- monoclinic hafnium(IV) oxide (No. 14), defect pair of niobium replacing hafnium and magnesium replacing hafnium, charge -2, spin 1/2, about C1 symmetry, nucleus: O with 1 Nb at 1.92 Å, 1 Mg at 2.05 Å and 1 Hf at 2.08 Å, 1.92 Å from the atom with the most spin: hybrid DFT (HSE06) ¹⁷O A-tensor eigenvalue of smallest magnitude 6.67 MHz, ¹⁷O A-tensor eigenvalue of intermediate magnitude -8.67 MHz, principal component of A(¹⁷O) with the largest absolute value 12.2 MHz, core spin-polarisation contribution to A_iso(¹⁷O) 0.92 MHz
- alpha-Al2O3 (R-3c), C on O's site next to La on Al's site, charge +1, spin 1/2, about C1 symmetry, nucleus: O with 1 C at 1.45 Å and 2 Al at 1.86 to 1.98 Å, 1.45 Å from the atom with the most spin: hybrid DFT (HSE06) (remark: this charge is never the stable one) ¹⁷O A-tensor eigenvalue of smallest magnitude 3.22 MHz, ¹⁷O A-tensor eigenvalue of intermediate magnitude 5.10 MHz, principal component of A(¹⁷O) with the largest absolute value -31.6 MHz, core spin-polarisation contribution to A_iso(¹⁷O) 8.26 MHz
- monoclinic zirconium(IV) oxide (No. 14), defect pair of a hydrogen interstitial and chlorine replacing oxygen, charge -1, spin 1/2, on the O site with 3 Zr at a mean 2.09 Å, about C1 symmetry, nucleus: O with 4 Zr at 2.14 to 2.23 Å, 2.17 Å from the atom with the most spin: hybrid DFT (HSE06) ¹⁷O A-tensor eigenvalue of smallest magnitude 2.72 MHz, ¹⁷O A-tensor eigenvalue of intermediate magnitude 4.19 MHz, principal component of A(¹⁷O) with the largest absolute value -5.25 MHz, core spin-polarisation contribution to A_iso(¹⁷O) 0.73 MHz
- cubic Y2O3 (Ia-3), Al on Y's site, charge -1, spin 1/2, on the Y site with 6 O at a mean 2.28 Å, about C1 symmetry, nucleus: O with 4 Y at 2.21 to 2.28 Å, 4.14 Å from the atom with the most spin: hybrid DFT (HSE06) ¹⁷O A-tensor eigenvalue of smallest magnitude -11.8 MHz, ¹⁷O A-tensor eigenvalue of intermediate magnitude -12.2 MHz, principal component of A(¹⁷O) with the largest absolute value -20.9 MHz, core spin-polarisation contribution to A_iso(¹⁷O) 1.76 MHz
- anatase titanium(IV) oxide, defect pair of magnesium replacing titanium and fluorine replacing oxygen, charge 0, spin 1/2, about C2v symmetry, nucleus: O with 2 Ti at 2.07 Å and 1 Mg at 2.17 Å, with the most spin: hybrid DFT (HSE06) (remark: this charge is never the stable one) ¹⁷O A-tensor eigenvalue of smallest magnitude 80.9 MHz, ¹⁷O A-tensor eigenvalue of intermediate magnitude 82.9 MHz, principal component of A(¹⁷O) with the largest absolute value -310 MHz, core spin-polarisation contribution to A_iso(¹⁷O) 112 MHz
- beta-Ga2O3 (C2/m), Li on Ga's site next to Si on Ga's site, charge 0, spin 1/2, on the Ga site with 4 O at a mean 1.84 Å and the Ga site with 4 O at a mean 1.84 Å, about C1 symmetry, nucleus: O with 2 Ga at 1.89 to 2.01 Å and 1 Li at 1.99 Å, with the most spin: hybrid DFT (HSE06) ¹⁷O A-tensor eigenvalue of smallest magnitude 67.9 MHz, ¹⁷O A-tensor eigenvalue of intermediate magnitude 70.4 MHz, principal component of A(¹⁷O) with the largest absolute value -313 MHz, core spin-polarisation contribution to A_iso(¹⁷O) 109 MHz
- α-quartz silicon(IV) oxide, defect pair of a lithium interstitial and boron replacing silicon, charge -1, spin 1/2, about C1 symmetry, nucleus: O with 2 Si at 1.60 to 1.66 Å, 1.66 Å from the atom with the most spin: hybrid DFT (HSE06) (remark: this charge is never the stable one) ¹⁷O A-tensor eigenvalue of smallest magnitude -14.6 MHz, ¹⁷O A-tensor eigenvalue of intermediate magnitude -14.8 MHz, principal component of A(¹⁷O) with the largest absolute value -20.7 MHz, core spin-polarisation contribution to A_iso(¹⁷O) 1.05 MHz